First-principles data

Q: What does PBEsol ΔSCF on r²SCAN geometries give for N on O's site next to Sr on Zr's site in monoclinic ZrO2 [P21/c] (charge +3, on the O site with 3 Zr at 2.05 to 2.16 Å, atom: Sr with 9 O at 2.20 to 3.12 Å and 1 N at 2.72 Å, part of the defect) (remark: such values missed their lab check, which had only other elements)?
A: The core-level Sr 3d binding-energy shift (relative to Sr on Zr's site at charge -2) is 2.72 eV.

Q: What does PBEsol ΔSCF on r²SCAN geometries give for the niobium-strontium pair (Nb_{Hf}–Sr_{Hf}) in monoclinic HfO2 (charge -1, atom: Sr with 7 O at 2.28 to 2.47 Å, part of the defect) (remark: such values missed their lab check, which had only other elements)?
A: The core-level Sr 3d binding-energy shift (relative to Sr on Hf's site at charge -2) is 0.36 eV.